Calculated properties

Calculations on KLi2CuO2 in I4mm with r2SCAN meta-GGA yield a magnetic moment of 0.00 μB/atom. Calculations on CsTlTi2O5 in Cm with HSEsol yield a magnetic moment of 0.00 μB/atom. With r²SCAN+U, we obtain for Li3Co2FeO6 in C2/m (remark: the magnetic order is undecided) a magnetic moment of 0.08 μB/atom. Calculations on Cs2Li2ZrSe4 in C222 with r²SCAN+rVV10 yield a magnetic moment of 0.00 μB/atom. Calculations on NeVOF2 in P4mm with r²SCAN+rVV10 yield a magnetic moment of 0.00 μB/atom. With r2SCAN meta-GGA, we obtain for Sr3La2Ge3 in P63/mcm a magnetic moment of 0.00 μB/atom. With r2SCAN meta-GGA, we obtain for Ra2LaTaO6 in C2/m a magnetic moment of 0.00 μB/atom. Calculations on YMn2O4 in P-1 with r2SCAN meta-GGA yield a magnetic moment of 0.00 μB/atom. Calculations on Sc3Ni2ZnAl3 in P-6 with r2SCAN meta-GGA yield a magnetic moment of 0.00 μB/atom. Calculations on YPdGe2 in Cmcm with r2SCAN meta-GGA yield a magnetic moment of 0.00 μB/atom. With DFT (PBE), we obtain for KPdF3 in Pnma a magnetic moment of 0.00 μB/atom. Calculations on Cs3Mg2ZnBi3 in Pmmn with r²SCAN+rVV10 yield a magnetic moment of 0.00 μB/atom. Calculations on N2S7O5 in P1 with r²SCAN+D4 yield a magnetic moment of 0.00 μB/atom. With r2SCAN meta-GGA, we obtain for BaAu4Ga4 in P4/nbm a magnetic moment of 0.00 μB/atom. Calculations on AlVMo2O6 in R32 with r²SCAN+U yield a magnetic moment of 0.00 μB/atom. Calculations on A15 Mo3Os in Pm-3n with DFT (PBE) yield a magnetic moment of 0.00 μB/atom. With r²SCANh, we obtain for GaAlP2 in I-42d a magnetic moment of 0.00 μB/atom. With r²SCAN+rVV10, we obtain for CsSbB2O6 in Cc a magnetic moment of 0.00 μB/atom. With HSE06+D3, we obtain for TlAsO2 in Cc a magnetic moment of 0.00 μB/atom. Calculations on Fe4Co3As in Im-3m with r2SCAN meta-GGA yield a magnetic moment of 2.09 μB/atom. With DFT (PBE), we obtain for CuHgSBr in Pmma a magnetic moment of 0.00 μB/atom. With r2SCAN meta-GGA, we obtain for MgCdBe2Te4 in I-4 a magnetic moment of 0.00 μB/atom. With r2SCAN meta-GGA, we obtain for Sr2NbMoO6 in P21/c a magnetic moment of 0.00 μB/atom. With DFT (PBE), we obtain for Mg5Be3B12 in R-3m a magnetic moment of 0.00 μB/atom. Calculations on K2Co(CO3)2 in R-3m with r2SCAN meta-GGA yield a magnetic moment of 0.00 μB/atom. Calculations on Hf3Co8Ni12B6 in Fm-3m with r2SCAN meta-GGA (remark: the magnetic order is undecided) yield a magnetic moment of 0.27 μB/atom. With r2SCAN meta-GGA, we obtain for KAlSeCl2 in Ima2 a magnetic moment of 0.00 μB/atom. Calculations on Sr4Mn2O7 in C2/m with r²SCAN+U yield a magnetic moment of 0.00 μB/atom. With DFT (PBEsol), we obtain for Li4SiS4 in P42/nmc a magnetic moment of 0.00 μB/atom. With r2SCAN meta-GGA, we obtain for EuBe2(BO3)2 in P-1 (remark: the magnetic order is undecided) a magnetic moment of 0.64 μB/atom. Calculations on Cs2AgBSe4 in P-1 with r²SCAN+rVV10 yield a magnetic moment of 0.00 μB/atom. Calculations on 4H-SnSe2 in P63mc with optB86b-vdW yield a magnetic moment of 0.00 μB/atom.